Formula; Symmetry; Functional; Remark; ΔH_mix relative to HfO₂ (Pnma) and ZrO₂ (Pnma) [meV per atom]
ZrHf₃O₈; Pm; AM05; doubtful: it includes the strain energy of another functional's geometry; 0.560